{"compound": "gas-phase dissociation ZnEt(OH)⁻ → ZnEt⁻ + OH", "method": "ωB97M-V//ωB97X-D3(BJ)", "remark": "not checked against measurements; the ion is at best metastable", "0 K dissociation energy [eV]": 3.31}
{"compound": "substitutional N on the O site in amorphous In-Zn-O (In:Zn = 1:1)", "system": "parent site O, CN = 4: Zn (1.93 Å), In (2.11, 2.13, 2.62 Å)", "method": "HSE06 (relaxed in HSE06)", "remark": "a learned potential made the glass; not checked against measurements, and a related check on crystals missed; one site in one model", "donor level (+1/0) below Ec [eV]": 0.65, "acceptor level (0/-1) below Ec [eV]": 0.65, "transition level (+1/-1) above Ev [eV]": 1.31, "donor level (+1/0) above Ev [eV]": 1.31, "acceptor level (0/-1) above Ev [eV]": 1.31}
{"compound": "gaseous SiCl2(SH)⁺", "system": "cation of: dichloro(sulfanyl)silicon", "method": "ωB97M-V//ωB97X-D3(BJ)", "GS spin multiplicity": 1}
{"compound": "hydroxylated monoclinic HfO2(-111), with 2.3 terminal OH and 2.3 bridging OH per nm²", "system": "surface O atom (bonded to 2 Hf, and to Hf of the adsorbate; 0.6 Å below the adsorbate-free surface's top heavy atom) beside the adsorbed product of the step O-H* + O-HfCl3* → (O)2HfCl2* + HCl (earlier: HfCl4 binds at O-H and loses Cl as HCl), coverage 0.76 per nm²", "method": "PBEsol ΔSCF on r²SCAN+rVV10 geometries", "remark": "its lab check passed, but had no case like this; the product may have lower forms", "oxygen 1s ionisation energy referred to the adsorbate-free surface's vacuum level after calibration against a single measured line [eV]": 535.86, "binding energy offset of the oxygen 1s photoemission peak from the substrate's own peak [eV]": 0.52}
{"compound": "reaction Sc(Me-amd)2* → Sc(CH3NC(CH3)NCH2)(Me-amd)* + H* on Al/Sc-terminated Al3Sc(111)", "system": "Me-amd: N,N'-dimethylacetamidinate", "method": "r²SCAN+rVV10//rev-vdW-DF2", "remark": "the same calculation in rev-vdW-DF2 missed its lab check", "activation energy from the adsorbed reactant [eV]": 1.00}
{"compound": "splitting of chemisorbed TaF2 into adsorbed TaF and a fluorine adatom on Si-terminated TaSi2(10-12)", "method": "r²SCAN+rVV10//rev-vdW-DF2", "remark": "this method puts whole depositions too far uphill", "ΔE_rxn (species adsorbed separately) [eV]": -0.11}
{"compound": "an extra Cu atom in amorphous LaAlO3", "system": "charge +1, Fermi level at mid-gap, mean over cells' lowest sites", "method": "DD-PBE0 on r²SCAN geometries", "remark": "not checked against measurements; a learned potential made the glass", "incorporation energy relative to an isolated Cu atom [eV]": -2.43}
{"compound": "gas-phase dissociative ionization e⁻ + Ru(EtCp)Et(CO)2 → Ru(EtCp)Et(CO) + CO⁺ + 2 e⁻", "method": "r²SCAN-D4//ωB97X-D3(BJ)", "remark": "not checked against measurements", "thermochemical threshold Eth(0 K) [eV]": 15.61}
{"compound": "isolated neutral Cl–Sc atom pair", "system": "ΔE = E_pair − ΣE_atom, lowest electronic state identified", "method": "scalar-relativistic LDA", "remark": "not checked against measurements", "pair potential V(r) at r = 1.6 Å [eV]": 1.142, "pair potential V(r) at r = 1.8 Å [eV]": -3.438, "pair potential V(r) at r = 2 Å [eV]": -5.162}
{"compound": "aqueous [Cu(C3H5NO2S)(H2O)3]", "system": "square pyramidal, doublet, ligand bound by 1 amine N and 1 thiol S; ligand, in any protonation state: L-cysteinate", "method": "B3LYP-D4/C-PCM with no outer waters", "Cu-N(amino) bond length [angstrom]": 2.018, "bond length from Cu to the ligand's thiol S [Å]": 2.290, "shortest Cu–O(water) distance [angstrom]": 2.063, "longest Cu–O(aqua) distance [angstrom]": 2.320}
{"compound": "Ru", "space_group": "No. 194", "system": "freestanding (10-10) thin film (t = 0.7 nm), ordered fluorine adlayer of 8.7 atoms per nm² on top of a slab of 6 atomic layers, each face cut at a plane of ruthenium 0.78 Å above the next plane", "method": "RPBE on rescaled r²SCAN geometries", "remark": "not checked against measurements", "energy of adsorption per fluorine atom from 1/2 F2, negative when bound, neglecting zero-point vibrations [eV]": -2.78}
{"compound": "α-Al2O3", "space_group": "R-3c", "system": "S on O's site, net spin 1 μB at charge +3 and 0 μB at charge +2, in a metastable form at charge +2", "method": "HSE06", "remark": "it has rearranged away from the named sites; one charge is never the lowest (negative U)", "mass-weighted structural difference ΔQ = (Σ mi ΔR_i²)^½ between charge states +3 and +2 [amu^½ Å]": 6.91, "largest shift in atomic position between the relaxed +3 and +2 charge states [angstrom]": 0.85}
{"compound": "Mo5Ge3", "space_group": "No. 140", "system": "after r2SCAN structural relaxation", "method": "LAK + Boltzmann transport with a constant relaxation time", "remark": "the same calculation in r2SCAN missed its lab check on Hall coefficients for a constant mean free path", "ordinary low-field Hall coefficient RH for B ∥ a at 295 K (negative for electrons) [×10⁻¹⁰ m³/C]": -3.52, "low-field ordinary Hall coefficient RH at 295 K for B ∥ c [×10⁻¹⁰ m³/C]": 3.08, "ordinary Hall effect (OHE) coefficient averaged over orientations at 295 K (weak field, negative for electrons) [×10⁻¹⁰ m³/C]": -1.32}
{"compound": "AlN (wurtzite), In content 25% of cation sites", "system": "no applied stress, one SQS realization with cell contents Al36In12N48", "method": "PBEsol", "remark": "the same calculation in HSE06 missed its lab check", "computed energy band gap (counting any defect levels) [eV]": 2.40}
{"compound": "gaseous In(EtCp)Me2", "system": "name: (ethylcyclopentadienyl)dimethylindium", "method": "ωB97M-V without VV10//ωB97X-D3(BJ)", "dipole moment [D]": 1.45}
{"compound": "amorphous oxide of In and Zn in the atomic ratio 1:5", "system": "H atom (neighbours Zn at 1.67 Å (which has 4 O), Zn at 1.74 Å (3 O); nearest O at 2.39 and 2.40 Å) with the most spin in its sphere at interstitial H (charge 0; as H on metal; nearest metals Zn at 1.7 Å, Zn at 1.7 Å, Zn at 2.4 Å, Zn at 2.5 Å and Zn at 2.9 Å)", "method": "HSE06 on r²SCAN geometries", "remark": "a learned potential made the glass; the structure isn't a minimum in HSE06; this form is never the stable one in HSE06", "A_iso(¹H) [MHz]": 773, "principal hyperfine parameter Aii of ¹H (smallest in magnitude) [MHz]": 772, "A_mid(¹H) (hyperfine principal value of intermediate magnitude) [MHz]": 773, "principal ¹H hyperfine coupling constant of greatest magnitude [MHz]": 774}